Al2W3N6 [Cmcm]; hybrid DFT (HSE06); computed energy gap: 1.37 eV
K8MnGa4Al3O16(OH)4 [P1]; hybrid DFT (HSE06); computed energy gap: 1.58 eV
Li3BP2O8 [C2/c, No. 15]; DFT (r2SCAN); computed energy gap: 6.85 eV
LaCo2F7 [P21/c]; r2SCAN+U; computed energy gap: 3.85 eV
MnGe2O4(AsO4) [P1, No. 1]; hybrid DFT (HSE06); computed energy gap: 4.04 eV
HgAlSiSb3 [P3m1, No. 156]; r2SCAN+rVV10; computed energy gap: 0.00 eV
BaSnS3 [Pnma, No. 62]; G0W0 with spin-orbit coupling; computed energy gap: 1.94 eV
Cu2TiO3 [C2/m, No. 12]; r2SCANh; computed energy gap: 1.61 eV
rubidium niobate (RbNbO3) [P4mm, No. 99]; DFT (r2SCAN); computed energy gap: 2.08 eV
Pt4Au5P [C2/m, No. 12]; DFT (r2SCAN); computed energy gap: 0.00 eV
BaCo2SnN2 [Pmmn, No. 59]; DFT (r2SCAN); computed energy gap: 0.00 eV
TiMoFeRu3GaGe [P4/nmm, No. 129]; DFT (r2SCAN); computed energy gap: 0.00 eV
Na4CdOF4 [P4/mmm, No. 123]; GW (G₀W₀@HSE06); computed energy gap: 3.03 eV
Mg2Mo3O8 [P63mc]; r2SCANh; computed energy gap: 2.78 eV
Si5C2F12 [P-43m, No. 215]; GW (G₀W₀@r2SCAN); computed energy gap: 10.26 eV
MgSc2ZrO6 [R3, No. 146]; hybrid DFT (HSE06); computed energy gap: 6.25 eV